Computed values

compound; space group; system; theory; remark; result
pair of neutral B and Hf atoms in vacuum; -; lowest-lying state found, taken as positive with the positive pole at Hf; scalar-relativistic r²SCAN; -; "dipole moment at a separation of 1.6 Å 2.53 D; dipole moment at a separation of 1.8 Å 3.97 D"
NH₃ on 4H-polytype SiC(0001̄) whose top C atoms each carry one H; -; molecularly adsorbed at 1.02 per nm²; RPBE-D3//r²SCAN+rVV10; not checked against measurements; E_slab+ads − E_slab − E_ads,free -0.17 eV
SF₂⁻ formation by electron attachment to gas-phase SOF₂ with loss of a neutral oxygen atom; -; -; r²SCAN-D4//ωB97X-D3(BJ); not checked against measurements; thermodynamic threshold (T = 0 K) 4.06 eV
Al_Ta in a-Ta₅₀N₃₂O₁₈; -; site-averaged; RPBE on r²SCAN geometries; "not checked against measurements; a learned potential made the glass; other atoms move most in some hops; some hops don't start from their lowest state; sites were chosen for an easy hop of the host's atom"; "vacancy exchange barrier with a neighboring Ta vacancy 0.68 eV; activation energy of the vacancy hop relative to that of Ta itself (difference in barriers minus vacancy binding) -1.11 eV"
4-atom Ta cluster on bare θ-TaN(0001), ending in Ta; -; lowest-energy geometry found, no chemical reaction with the support; RPBE; the same calculation in r2SCAN+rVV10 missed its lab check; "energy gain per atom on clustering of isolated adatoms (positive if clustering is favorable) 0.65 eV; ΔE for detaching one adatom to infinite separation on the surface 0.85 eV; energy per atom relative to the bulk metal 0.65 eV; E_bind per atom, free-atom reference (positive = stable) 6.83 eV; energy cost of dividing into two surface-bound clusters with 2 and 2 atoms 0.85 eV"
tetragonal (P42/nmc) Hf0.5Zr0.5O2; -; clamped to the polar phase's (111) plane at +1% biaxial strain, in its own lowest orientation, one quasi-random Hf16Zr16O64 cell; DFT-LDA; not checked against measurements; "pseudocubic short-axis length 5.032 Å; pseudocubic lattice parameter b_pc, with a_pc ≤ b_pc ≤ c_pc 5.034 Å; longest pseudocubic lattice parameter 5.139 Å"
ZnInGaO4; R3m; Mg on Ga's site, ordered model, charge -1, no free-carrier scattering, 1e20 defects/cm³, 300 K, relaxation-time approximation; PBEsol (partly with r²SCAN force constants) + T-matrix and Boltzmann transport; "the same calculation in r2SCAN missed its lab check on dopants that give free carriers; the defect's scattering is probably a little low; the real, disordered material conducts heat much less well"; "frequency below which phonons contribute 50% of κ_L 1.6 THz; phonon MFP at 50% thermal conductivity accumulation 190 nm"
gaseous C2F5CN; -; name: pentafluoropropionitrile; r²SCAN-D4//ωB97X-D3(BJ); this method's mean absolute error is over its lab check's limit; vertical ionization potential 12.90 eV
a stack of α-In2Se3 (fourfold side down), α-In2Se3 (fourfold side up) and α-In2Se3 (fourfold side down) (bottom to top) in AbBcA BcAaB AbBcA stacking; -; sites lettered from the bottom, anions in capitals; rev-vdW-DF2 with spin-orbit coupling; not checked against measurements; "fraction of the CBM state localized on layer 2 from the bottom 41 %; fraction of the CBM state localized on layer 3 from the bottom 37 %"
InO₂ → InO + O (gas phase); -; -; B2GP-PLYP-D3(BJ)//ωB97X-D3(BJ); not checked against measurements; bond dissociation energy D_0 2.37 eV
interstitial Ru atom in amorphous hydrogenated silicon carbonitride, a-SiCN:H, containing 21 at.% H; -; E_F at midgap; r²SCAN; "not checked against measurements; the glass is a bond-switching model; the guest binds to a flaw of the glass in some cells"; q of the most stable charge state 0.00 e
Ni₂Al₃; P3̄m1; Siᵢ defect; r²SCAN; -; "Ω_rel (supercell size: 180 sites) 6.5 Å³; minimum interatomic distance between the defect atom and Ni 2.47 Å"